Simulation summary

Crystal & System & Method & Remark & ΔG(isolated reactants → Ge–O cleavage TS4) at 25 °C [kJ/mol] & Gibbs free energy of the product complex relative to the separated reactants at 25 °C [kJ/mol] \\
\hline
aqueous reaction GeF3-OSi(OH)3 + F⁻ (Ge–O cleavage, Ge silicate cluster model) & microsolvated by 3 extra waters, 1 mol/L etchant, associative route & PBE0-D3(BJ)/SMD//B3LYP-D4 & this method missed its lab check & -46.6 & -74.6 \\